amorphous Si3N4 with 4.3 NH2 and 4.3 NH per nm², dichlorobis(cyclopentadienyl)hafnium adsorbed on a full inhibitor layer of acetic acid (bound by AcOH + NH2* → C2H3O2* + NH3; 4.3 per nm²), less one molecule per cell,, 1.16 nm² cell | r²SCAN+rVV10 (remark: one patch of a glass that a learned potential made; the slab has a lower form) | shortest distance from the molecule's H to an inhibitor's O: 2.42 Å | height of the precursor's Hf above the undisturbed layer's top heavy atom: 1.4 Å | net Bader charge of the adsorbed molecule: 0.01 e
non-crystalline Al2O3 with 7.2 surface OH groups per square nanometer, tricarbonyl(trimethylenemethane)ruthenium adsorbed on a full inhibitor layer of butylphosphonic acid (bound by BuPO3H2 + OH* → PC4H10O3* + H2O; 5.4 per nm²), less one molecule per cell,, 1.11 nm² cell | r²SCAN+rVV10 (remark: one patch of a glass that a learned potential made; the reference layer relaxed to a lower form; the slab has a lower form) | shortest distance from the molecule's H to an inhibitor's O: 2.38 Å | height of the precursor's Ru above the undisturbed layer's top heavy atom: 0.9 Å | net Bader charge of the adsorbed molecule: 0.00 e
non-crystalline SiO2 with 4.1 surface OH groups per square nanometer, (1-ethyl-1,4-cyclohexadiene)(ethylbenzene)ruthenium adsorbed on a full inhibitor layer of acetic acid (bound by AcOH + OH* → C2H3O2* + H2O; 3.4 per nm²), 1.45 nm² cell | r²SCAN+rVV10 (remark: one patch of a glass that a learned potential made; the slab has a lower form) | shortest distance from the molecule's H to an inhibitor's O: 2.50 Å | height of the precursor's Ru above the undisturbed layer's top heavy atom: 0.8 Å | net Bader charge of the adsorbed molecule: 0.02 e
non-crystalline HfO2 with 6.7 surface OH groups per square nanometer, bis(cyclopentadienyl)dimethylhafnium adsorbed on a full inhibitor layer of acetic acid (bound by AcOH + OH* → C2H3O2* + H2O; 6.7 per nm²), 1.19 nm² cell | r²SCAN+rVV10 (remark: one patch of a glass that a learned potential made) | shortest distance from the molecule's H to an inhibitor's O: 2.35 Å | height of the precursor's Hf above the undisturbed layer's top heavy atom: 2.0 Å | net Bader charge of the adsorbed molecule: 0.01 e
bare Cu(111) surface, tricarbonyl(trimethylenemethane)ruthenium adsorbed on a full inhibitor layer of methanesulfonic acid (bound by MeSO3H → CH3SO3* + ½ H2; 5.4 per nm²), 1.48 nm² cell | r²SCAN+rVV10 (remark: the reference layer relaxed to a lower form) | shortest distance from the molecule's H to an inhibitor's O: 2.35 Å | height of the precursor's Ru above the undisturbed layer's top heavy atom: 3.7 Å | net Bader charge of the adsorbed molecule: 0.00 e
amorphous WO3 slab with a surface OH density of 4.1 per nm², modeling the native oxide on tungsten, tricarbonyl(trimethylenemethane)ruthenium adsorbed on a full inhibitor layer of acetic acid (bound by AcOH + OH* → C2H3O2* + H2O; 3.4 per nm²), less one molecule per cell,, 1.46 nm² cell | r²SCAN+rVV10 (remark: one patch of a glass that a learned potential made) | shortest distance from the molecule's H to an inhibitor's O: 2.36 Å | height of the precursor's Ru above the undisturbed layer's top heavy atom: 1.0 Å | net Bader charge of the adsorbed molecule: 0.02 e
bare Ru(0001) surface, dichlorobis(cyclopentadienyl)hafnium adsorbed on a full inhibitor layer of acetylacetone (enol) (bound by Hacac → C5H7O2* + ½ H2; 2.5 per nm²), 1.57 nm² cell | r²SCAN+rVV10 | shortest distance from the molecule's H to an inhibitor's O: 2.25 Å | height of the precursor's Hf above the undisturbed layer's top heavy atom: 0.4 Å | net Bader charge of the adsorbed molecule: -0.01 e